the short-circuited Au(111)/Pca2_1-HfO2(001)/Au(111) heterostructure (8 cation layers thick, fcc Au strained to match the film, abrupt interfaces, single domain, polarization referenced to cubic fluorite) was studied in LDA on r2SCAN+rVV10 geometries (remark: the same calculation in r2SCAN+rVV10 missed its lab check; an electrode reconstructed; includes any change in the interface's bonding), where its ΔφBn on switching P from pointing toward the electrode to pointing away from it equals 0.03 eV.
a shorted capacitor of polar (Pca21) Hf0.5Zr0.5O2 (001) between W(110) electrodes (8 cation planes thick, ordered alloy, bcc W strained to fit the film, abrupt single-domain model, polarization counted from cubic fluorite, with 1/2 N added for each outermost cation at its top interface, at the top electrode) was studied in PBEsol with a finer k-mesh on r2SCAN+rVV10 geometries (remark: the same calculation in r2SCAN+rVV10 missed its lab check; includes any change in the interface's bonding), where its ΔφBn on switching P from pointing toward the electrode to pointing away from it equals -0.06 eV.
Within PBEsol with a finer k-mesh on r2SCAN+rVV10 geometries, a wurtzite Al0.67Sc0.33N(0001) film sandwiched between N-terminated ZrN(111) electrodes under short-circuit conditions (thickness = 8 cation planes, lower-concentration cation in ordered zigzag chains, misfit strain applied to the rock-salt ZrN electrodes, abrupt interfaces and a single domain assumed) (remark: the same calculation in r2SCAN+rVV10 missed its lab check; an electrode reconstructed; includes any change in the interface's bonding) is found to have a ΔφBn on switching P from pointing toward the electrode to pointing away from it of 0.69 eV.
Within TASK on r2SCAN+rVV10 geometries, a shorted capacitor of polar (Pca21) Hf0.5Zr0.5O2 (111) between Ru(0001) electrodes (6 cation planes thick, ordered alloy, hcp Ru strained to fit the film, abrupt single-domain model, polarization counted from cubic fluorite, with Si in place of all the outermost cations at its top interface, at the top electrode) (remark: the same calculation in r2SCAN+rVV10 missed its lab check; includes any change in the interface's bonding) is found to have a ΔφBn on switching P from pointing toward the electrode to pointing away from it of -0.64 eV.